DFT results

## ordered Sn0.5Ge0.5 [R3m]
DFT (PBEsol) results
volume: 28.8 Å³ per atom